crystal	space group	functional	result
La4P3Cl	Cmmm	r2SCAN+rVV10	optical dielectric constant (real part, 633 nm) 5.5; imaginary part of the relative permittivity at 633 nm 3.1
(NH4)2Mg3(SO4)3(OH)2·2H2O	Cmc2_1	r2SCAN+rVV10	hydrostatic pressure coefficient of the energy gap 105 meV/GPa; computed change in band gap per unit volumetric strain -5.51 eV; computed direct band gap deformation potential ∂E_g,dir/∂ln V -5.51 eV; bulk modulus of elasticity 52.4 GPa